DFT results

r2SCAN+U run on C-type ferric metaphosphate finished: elastic constant C44 = 46.8 GPa, elastic constant C55 = 51.8 GPa, elastic constant C66 = 63.1 GPa, elastic constant C15 = -16.7 GPa, elastic constant C25 = -1.7 GPa, elastic constant C35 = 1.2 GPa
r²SCAN run on LaPd3Zn2 [P6/mmm] finished: N(EF) = 0.42 per eV per atom
r²SCAN run on orthorhombic CuSbS [Pnma] finished: N(EF) = 0.015 per eV per atom
r²SCAN run on tetragonal V2CrCoIr2Al2 [P-4m2] (remark: metallic, and in good metals electrons carry most of the heat) finished: bulk-to-shear modulus ratio = 1.79, longitudinal sound velocity = 5.95 km s⁻¹, transverse speed of sound = 3.37 km s⁻¹, mean sound velocity vm = 3.75 km s⁻¹, Debye temperature θD = 473 K, minimum lattice thermal conductivity = 1.3 W/m·K
r²SCAN run on cubic Ba4SrSn3O12 [Im-3m] finished: average partial charge on barium by Bader partitioning = 1.60 e, average partial charge on strontium by Bader partitioning = 1.57 e, average partial charge on tin by Bader partitioning = 2.54 e, average partial charge on oxygen by Bader partitioning = -1.30 e
r2SCAN+rVV10 run on rhombohedral BaYSe2 [R3m] finished: V/N = 28.8 Å³/atom
r²SCAN run on orthorhombic La2PdN [Cmcm] finished: real permittivity ε′ at 633 nm = -0.37, imaginary part of the dielectric function at 633 nm = 13
r²SCAN run on orthorhombic Mg6Pd5Sn [Immm] finished: N(EF) = 0.32 per eV per atom